Simulation summary

[r²SCAN+rVV10] alpha-cristobalite SiO2 (101) surface carrying 4.9 × 10¹⁴ single silanols/cm², band of the Si-O stretch of OH bonded to Si (mixed with the bend of OH bonded to Si; motion of the slab's own bonds; the lower in wavenumber of 2 such; 2 modes per cell) at the reacting site after the step Hf-O-H* + HfCl4 → Hf-O-HfCl3* + HCl (earlier: HfCl4 binds at O-H and loses Cl as HCl, then H2O replaces the grafted group's Cl with OH, releasing HCl (three times)), 1.6 nm² surface cell (remark: such values missed their lab check in r2SCAN+rVV10; the product may have lower forms): intensity-weighted average harmonic wavenumber = 905 cm⁻¹
[DFT-PBEsol] bare m-HfO2(-111), band of the rock of CH3 bonded to Si (the 2nd highest in wavenumber of 3 such; one mode per cell) at the reacting site after the step SiMe2(NMe2)2 → SiMe2(NMe2)* + NMe2*, 1.3 nm² surface cell (remark: such values missed their lab check in r2SCAN+rVV10; the product may have lower forms): harmonic wavenumber = 710 cm⁻¹
[r²SCAN+rVV10] (0001) surface of β-Si3N4 bearing 6.0 NH2 and 6.0 NH per square nanometer, band of the antisymmetric N-H stretch of weakly hydrogen-bonded NH2 bonded to Si (3 modes per cell) at the reacting site before the step N-H* + Mo(NtBu)2(NMe2)2 → N-Mo(NtBu)2(NMe2)* + HNMe2, 1.5 nm² surface cell (remark: such values missed their lab check in r2SCAN+rVV10): intensity-weighted average harmonic wavenumber = 3600 cm⁻¹, harmonic frequency ω of the deuterated analog (D for H) = 2654 cm⁻¹
[DFT-PBEsol] hydroxylated α-Al2O3(0001), with 15.3 bridging OH per nm², band of the C-C stretch of CH3 bonded to C (mixed with the C-C stretch of CH2 bonded to C and Si; one mode per cell) at the reacting site after the step O-H* + Si(nPr)Cl3 → O-Si(nPr)Cl2* + HCl, 1.4 nm² cell (remark: such values missed their lab check in r2SCAN+rVV10; the product may have lower forms): harmonic wavenumber = 1033 cm⁻¹